Simulation summary

crystal	space group	case	theory	remark	result
Ag2MgZn	Fm-3m, No. 225	Ga at the Mg position (GaMg), site fraction 1/8	PBEsol	-	density of states within about 0.4 eV of the Fermi energy 0.261 states/eV per atom
NiO6V2	Amm2, No. 38	Sn at the vanadium position (Sn(V)) (7-fold site), site fraction 1/8	r²SCAN	doubtful: the moment doesn't fit the electron count, so bands are partly filled on this k-mesh	net magnetic moment of the simulation cell (spin only) 7.562 Bohr magnetons; highest spin moment of any atom 1.635 Bohr magnetons
NbSbTiZr	I4/mmm, No. 139	-	HSE06	-	bulk modulus K 135 GPa
N4V3W3	P4mm, No. 99	(110) surface, 6.1 Å slab	HSE06	doubtful: it includes the strain energy of another functional's geometry	surface energy per unit area 1.9 J/m^2